First-principles data

tetragonal cesium neptunate [I4/mmm], temperature: 300 / r2SCAN+U (remark: without scattering by spins) / lattice thermal conductivity in its best direction at 300 K by the Boltzmann equation in r2SCAN+U 5.97 W/(m K) / mean lattice thermal conductivity with one isotope of each element at 300 K by the Boltzmann equation in r2SCAN+U 4.41 W/(m K) / lattice thermal conductivity along a at 300 K by the Boltzmann equation in r2SCAN+U 5.97 W/(m K) / lattice thermal conductivity along b at 300 K by the Boltzmann equation in r2SCAN+U 5.97 W/(m K) / lattice thermal conductivity along c at 300 K by the Boltzmann equation in r2SCAN+U 1.22 W/(m K)
orthorhombic rhodium vanadate [Cmcm], temperature: 300, grain: 50 / r2SCAN+U / lattice thermal conductivity in its best direction at 300 K by the Boltzmann equation in r2SCAN+U 43.19 W/(m K) / mean lattice thermal conductivity with one isotope of each element at 300 K by the Boltzmann equation in r2SCAN+U 34.17 W/(m K) / share of the heat-carrying phonons' scattering that is by four-phonon collisions at 300 K by the Boltzmann equation in r2SCAN+U 3.5 % / free path beyond which half of the heat is carried at 300 K by the Boltzmann equation in r2SCAN+U 137.7 nm / lattice thermal conductivity along a at 300 K by the Boltzmann equation in r2SCAN+U 30.11 W/(m K) / lattice thermal conductivity along b at 300 K by the Boltzmann equation in r2SCAN+U 29.12 W/(m K)
cubic CsTlNi2Cr3O12 [P2_13], temperature: 300 / r2SCAN+U (remark: without scattering by spins) / lattice thermal conductivity in its best direction at 300 K by the Boltzmann equation in r2SCAN+U 0.65 W/(m K) / mean lattice thermal conductivity with one isotope of each element at 300 K by the Boltzmann equation in r2SCAN+U 0.65 W/(m K) / lattice thermal conductivity along a at 300 K by the Boltzmann equation in r2SCAN+U 0.65 W/(m K) / lattice thermal conductivity along b at 300 K by the Boltzmann equation in r2SCAN+U 0.65 W/(m K) / lattice thermal conductivity along c at 300 K by the Boltzmann equation in r2SCAN+U 0.65 W/(m K)
delafossite CuScO2 [R-3m], temperature: 300 / r2SCAN+U / lattice thermal conductivity in its best direction at 300 K by the Boltzmann equation in r2SCAN+U 32.29 W/(m K) / mean lattice thermal conductivity with one isotope of each element at 300 K by the Boltzmann equation in r2SCAN+U 25.01 W/(m K) / share of the heat-carrying phonons' scattering that is by four-phonon collisions at 300 K by the Boltzmann equation in r2SCAN+U 18.3 % / free path beyond which half of the heat is carried at 300 K by the Boltzmann equation in r2SCAN+U 64.3 nm / lattice thermal conductivity along a at 300 K by the Boltzmann equation in r2SCAN+U 20.63 W/(m K) / lattice thermal conductivity along b at 300 K by the Boltzmann equation in r2SCAN+U 20.63 W/(m K)
orthorhombic potassium cuprate(III) [Cmcm], temperature: 300 / r2SCAN+U / lattice thermal conductivity in its best direction at 300 K by the Boltzmann equation in r2SCAN+U 13.18 W/(m K) / mean lattice thermal conductivity with one isotope of each element at 300 K by the Boltzmann equation in r2SCAN+U 6.28 W/(m K) / share of the heat-carrying phonons' scattering that is by four-phonon collisions at 300 K by the Boltzmann equation in r2SCAN+U 15.3 % / free path beyond which half of the heat is carried at 300 K by the Boltzmann equation in r2SCAN+U 8.3 nm / lattice thermal conductivity along a at 300 K by the Boltzmann equation in r2SCAN+U 2.11 W/(m K) / lattice thermal conductivity along b at 300 K by the Boltzmann equation in r2SCAN+U 3.28 W/(m K)
orthorhombic Fe3Ge2O8 [Pnnm], temperature: 300 / r2SCAN+U (remark: without scattering by spins) / lattice thermal conductivity in its best direction at 300 K by the Boltzmann equation in r2SCAN+U 16.81 W/(m K) / mean lattice thermal conductivity with one isotope of each element at 300 K by the Boltzmann equation in r2SCAN+U 8.16 W/(m K) / lattice thermal conductivity along a at 300 K by the Boltzmann equation in r2SCAN+U 3.51 W/(m K) / lattice thermal conductivity along b at 300 K by the Boltzmann equation in r2SCAN+U 3.84 W/(m K) / lattice thermal conductivity along c at 300 K by the Boltzmann equation in r2SCAN+U 16.81 W/(m K)
monoclinic PbCu2O2 [C2/c], temperature: 300 / r2SCAN+U / lattice thermal conductivity in its best direction at 300 K by the Boltzmann equation in r2SCAN+U 3.19 W/(m K) / mean lattice thermal conductivity with one isotope of each element at 300 K by the Boltzmann equation in r2SCAN+U 2.69 W/(m K) / share of the heat-carrying phonons' scattering that is by four-phonon collisions at 300 K by the Boltzmann equation in r2SCAN+U 24.0 % / free path beyond which half of the heat is carried at 300 K by the Boltzmann equation in r2SCAN+U 22.0 nm / lattice thermal conductivity along a at 300 K by the Boltzmann equation in r2SCAN+U 3.08 W/(m K) / lattice thermal conductivity along b at 300 K by the Boltzmann equation in r2SCAN+U 2.35 W/(m K)
CuSiBO4 [I-4], temperature: 300 / r2SCAN+U / lattice thermal conductivity in its best direction at 300 K by the Boltzmann equation in r2SCAN+U 8.38 W/(m K) / mean lattice thermal conductivity with one isotope of each element at 300 K by the Boltzmann equation in r2SCAN+U 8.39 W/(m K) / share of the heat-carrying phonons' scattering that is by four-phonon collisions at 300 K by the Boltzmann equation in r2SCAN+U 10.8 % / free path beyond which half of the heat is carried at 300 K by the Boltzmann equation in r2SCAN+U 41.0 nm / lattice thermal conductivity along a at 300 K by the Boltzmann equation in r2SCAN+U 8.38 W/(m K) / lattice thermal conductivity along b at 300 K by the Boltzmann equation in r2SCAN+U 8.38 W/(m K)
orthorhombic V3(BO3)2 [Pnnm], temperature: 300 / r2SCAN+U (remark: without scattering by spins) / lattice thermal conductivity in its best direction at 300 K by the Boltzmann equation in r2SCAN+U 18.17 W/(m K) / mean lattice thermal conductivity with one isotope of each element at 300 K by the Boltzmann equation in r2SCAN+U 17.42 W/(m K) / lattice thermal conductivity along a at 300 K by the Boltzmann equation in r2SCAN+U 18.17 W/(m K) / lattice thermal conductivity along b at 300 K by the Boltzmann equation in r2SCAN+U 17.68 W/(m K) / lattice thermal conductivity along c at 300 K by the Boltzmann equation in r2SCAN+U 16.01 W/(m K)
monoclinic LiCuO2 [C2/m], temperature: 300 / r2SCAN+U / lattice thermal conductivity in its best direction at 300 K by the Boltzmann equation in r2SCAN+U 33.30 W/(m K) / mean lattice thermal conductivity with one isotope of each element at 300 K by the Boltzmann equation in r2SCAN+U 15.74 W/(m K) / share of the heat-carrying phonons' scattering that is by four-phonon collisions at 300 K by the Boltzmann equation in r2SCAN+U 15.1 % / free path beyond which half of the heat is carried at 300 K by the Boltzmann equation in r2SCAN+U 15.8 nm / lattice thermal conductivity along a at 300 K by the Boltzmann equation in r2SCAN+U 6.11 W/(m K) / lattice thermal conductivity along b at 300 K by the Boltzmann equation in r2SCAN+U 33.30 W/(m K)
rhombohedral FeCrO3 [R3c], temperature: 300 / r2SCAN+U (remark: without scattering by spins) / lattice thermal conductivity in its best direction at 300 K by the Boltzmann equation in r2SCAN+U 23.49 W/(m K) / mean lattice thermal conductivity with one isotope of each element at 300 K by the Boltzmann equation in r2SCAN+U 22.11 W/(m K) / lattice thermal conductivity along a at 300 K by the Boltzmann equation in r2SCAN+U 21.25 W/(m K) / lattice thermal conductivity along b at 300 K by the Boltzmann equation in r2SCAN+U 21.25 W/(m K) / lattice thermal conductivity along c at 300 K by the Boltzmann equation in r2SCAN+U 23.49 W/(m K)
CuCmO2 [R-3m], temperature: 300, grain: 50 / r2SCAN+U (remark: without scattering by spins) / lattice thermal conductivity in its best direction at 300 K by the Boltzmann equation in r2SCAN+U 4.79 W/(m K) / mean lattice thermal conductivity with one isotope of each element at 300 K by the Boltzmann equation in r2SCAN+U 4.78 W/(m K) / lattice thermal conductivity along a at 300 K by the Boltzmann equation in r2SCAN+U 4.79 W/(m K) / lattice thermal conductivity along b at 300 K by the Boltzmann equation in r2SCAN+U 4.79 W/(m K) / lattice thermal conductivity along c at 300 K by the Boltzmann equation in r2SCAN+U 4.69 W/(m K)
monoclinic TaMoO4 [P2/c], temperature: 300 / r2SCAN+U (remark: without scattering by spins) / lattice thermal conductivity in its best direction at 300 K by the Boltzmann equation in r2SCAN+U 23.19 W/(m K) / mean lattice thermal conductivity with one isotope of each element at 300 K by the Boltzmann equation in r2SCAN+U 18.15 W/(m K) / lattice thermal conductivity along a at 300 K by the Boltzmann equation in r2SCAN+U 16.07 W/(m K) / lattice thermal conductivity along b at 300 K by the Boltzmann equation in r2SCAN+U 14.56 W/(m K) / lattice thermal conductivity along c at 300 K by the Boltzmann equation in r2SCAN+U 23.15 W/(m K)
rhombohedral MnGe(BO3)2 [R-3], temperature: 300 / r2SCAN+U (remark: without scattering by spins) / lattice thermal conductivity in its best direction at 300 K by the Boltzmann equation in r2SCAN+U 14.84 W/(m K) / mean lattice thermal conductivity with one isotope of each element at 300 K by the Boltzmann equation in r2SCAN+U 13.18 W/(m K) / lattice thermal conductivity along a at 300 K by the Boltzmann equation in r2SCAN+U 14.84 W/(m K) / lattice thermal conductivity along b at 300 K by the Boltzmann equation in r2SCAN+U 14.84 W/(m K) / lattice thermal conductivity along c at 300 K by the Boltzmann equation in r2SCAN+U 9.23 W/(m K)
orthorhombic La2VO5 [Pnma], temperature: 300 / r2SCAN+U (remark: without scattering by spins) / lattice thermal conductivity in its best direction at 300 K by the Boltzmann equation in r2SCAN+U 3.45 W/(m K) / mean lattice thermal conductivity with one isotope of each element at 300 K by the Boltzmann equation in r2SCAN+U 2.75 W/(m K) / lattice thermal conductivity along a at 300 K by the Boltzmann equation in r2SCAN+U 2.21 W/(m K) / lattice thermal conductivity along b at 300 K by the Boltzmann equation in r2SCAN+U 3.45 W/(m K) / lattice thermal conductivity along c at 300 K by the Boltzmann equation in r2SCAN+U 2.59 W/(m K)
rhombohedral CoAlO3 [R-3], temperature: 300 / r2SCAN+U+rVV10 / lattice thermal conductivity in its best direction at 300 K by the Boltzmann equation in r2SCAN+U 47.84 W/(m K) / mean lattice thermal conductivity with one isotope of each element at 300 K by the Boltzmann equation in r2SCAN+U 47.34 W/(m K) / share of the heat-carrying phonons' scattering that is by four-phonon collisions at 300 K by the Boltzmann equation in r2SCAN+U 2.0 % / free path beyond which half of the heat is carried at 300 K by the Boltzmann equation in r2SCAN+U 93.3 nm / lattice thermal conductivity along a at 300 K by the Boltzmann equation in r2SCAN+U 47.84 W/(m K) / lattice thermal conductivity along b at 300 K by the Boltzmann equation in r2SCAN+U 47.84 W/(m K)